| Compound | Symmetry | Theory | G [GPa] | Elastic modulus (E) [GPa] |
|---|---|---|---|---|
| NiBi | Cmcm | PBEsol | 34 | 93 |
| Al3Ga5O14Pt | P1 | r2SCAN | 112 | 290 |
| Al3MgN5Sn | C2221 | r2SCAN | 99 | 251 |
| HfNTa | P4/nmm | r2SCAN | 124 | 317 |
| Mg2OSe | Pmmn | r2SCAN | 55 | 138 |
| O3RbTc | Pm-3m | r²SCAN+rVV10 | 131 | 322 |
| NaSc4As2Te3 | P63/mmc | r2SCAN | 37 | 91 |
| NaCu3S2 | I-42d | r2SCAN | 14 | 37 |
| N7Sc2Ti6 | P4332 | r2SCAN | 164 | 397 |
| BiMn5 | P4/nmm | r2SCAN | 16 | 41 |
| BaCa4O5 | R-3m | r2SCAN | 67 | 166 |
| Al4C14Nb4Si7 | P3m1 | r2SCAN | 178 | 424 |
| cesium-intercalated graphite (C8Cs) | P6222 | r²SCAN+rVV10 | 72 | 177 |
| Al2S3 | Cc | r2SCAN | 26 | 63 |
| In4S6Se2Sn | R3m | r²SCAN+rVV10 | 21 | 56 |
| CoTc3Ti3 | Cmcm | r2SCAN | 102 | 263 |
| BaZrP2 | P63/mmc | r2SCAN | 45 | 113 |
| Ir2Mo3O12 | P213 | r²SCAN+U | 33 | 85 |
| Ga5V4O16(PO4)·H2O | P1 | r2SCAN | 13 | 29 |
| Ba5BiNi2 | I4/mcm | r2SCAN | 8 | 21 |
| AgZnZr2 | Fm-3m | r2SCAN | 21 | 60 |
| InIrSb | F-43m | r2SCAN | 34 | 93 |
| N12Sc5Ta6 | R-3m | PBEsol | 200 | 489 |
| BaCa9Ir20 | P-3m1 | r2SCAN | 73 | 193 |